First-principles data

formula	symmetry	case	theory	remark	energy relative to the Pm ordering [meV atom⁻¹]
BaSrH2Br4	P1	P1 order with 50% unlike pairs	LDA	doubtful: it includes the strain energy of another functional's geometry	6.733
monoclinic NbPtAg3Pd	Pm	Amm2 order	SevenNet-0 (machine-learned potential)	-	-2.286